Computed values

formula & symmetry & system & theory & remark & specific surface energy [J m-2] & experiment \\
\hline
GaBP2 & P3m1 & (11-20) surface, 5.2 Å film & DFT (PBEsol) & - & 0.79 & - \\
C40 tungsten disilicide & - & (0001) facet, 11.0 Å thick film & DFT-LDA & - & 2.28 & - \\
TiMo & No. 65 & (010) facet, 9.3 Å thick film & EAM (force field) & - & 1.76 & - \\
TiAl & P-6m2 & (11-20) surface, 5.7 Å film & r2SCAN meta-GGA & doubtful: it includes the strain energy of another functional's geometry & 1.56 & - \\
CoCuAl & I4mm & (100) surface, 7.2 Å film & DFT (PBE) & - & 2.09 & - \\
TiWRh$_{2}$ & No. 123 & (110) facet, 7.9 Å thick film & r2SCAN meta-GGA & doubtful: it includes the strain energy of another functional's geometry & 2.61 & - \\
alpha-gallium nitride & - & (10$\bar{1}$0) facet, 5.6 Å thick film & DFT (PBE) & - & 1.40 & - \\
orthorhombic PtSi & Pnma & (010) surface, 7.3 Å film & DFT-LDA & doubtful: it includes the strain energy of another functional's geometry & 1.89 & - \\
silver(II,III) oxide & No. 14 & (010) facet, 4.6 Å thick film & DFT (PBEsol) & - & 1.05 & - \\
CeNi$_{2}$GaAs & No. 107 & (100) facet, 6.1 Å thick film & MACE-MPA-0 (machine-learned potential) & - & 1.19 & - \\
NbMo & P2/m & (100) surface, 3.7 Å film & DFT (PBE) & doubtful: it includes the strain energy of another functional's geometry & 2.72 & - \\
wurtzite magnesium telluride & - & (11$\bar{2}$0) facet, 9.2 Å thick film & r2SCAN meta-GGA & doubtful: it includes the strain energy of another functional's geometry & 0.35 & - \\
β-cobalt & - & (001) facet, 12.2 Å thick film & DFT (PBEsol) & - & 2.96 & Co (Fm-3m): mean surface energy = 2.282 J/m² (high temperature, near melting point) \\
Cd$_{2}$ZnSe$_{3}$ & No. 119 & (100) facet, 6.4 Å thick film & PET-OMAD-S (machine-learned potential) & - & 0.38 & - \\
LiBeAs & No. 129 & (100) facet, 11.3 Å thick film & DFT (PBEsol) & doubtful: it includes the strain energy of another functional's geometry & 0.69 & - \\
Pt$_{2}$GeSi & No. 26 & (010) facet, 12.2 Å thick film & PET-OMat-S (machine-learned potential) & - & 1.49 & - \\
MgGeO$_{2}$ & No. 62 & (001) facet, 5.0 Å thick film & DFT-LDA & doubtful: it includes the strain energy of another functional's geometry & 0.63 & - \\
Li$_{3}$InGa & No. 160 & (11$\bar{2}$0) facet, 9.0 Å thick film & PET-OMAD-S (machine-learned potential) & - & 0.69 & - \\
MnP-type cobalt monophosphide & - & (100) facet, 12.5 Å thick film & DFT (PBEsol) & - & 2.31 & - \\
LaSO & No. 64 & (110) facet, 5.4 Å thick film & SevenNet-0 (machine-learned potential) & - & 0.73 & - \\
platinum ditelluride & No. 164 & (10$\bar{1}$0) facet, 10.5 Å thick film & PET-MAD-S 1.6 (machine-learned potential) & - & 0.57 & - \\
GeSiO$_{4}$ & No. 4 & (001) facet, 7.0 Å thick film & DFT-LDA & doubtful: it includes the strain energy of another functional's geometry & 1.80 & - \\
L12 Ni3Pd & Pm-3m & (111) surface, 4.2 Å film & MACE-MPA-0 (machine-learned potential) & - & 1.64 & - \\
ZrTi4N5 & Immm & (001) surface, 7.6 Å film & MACE-MPA-0 (machine-learned potential) & - & 2.43 & - \\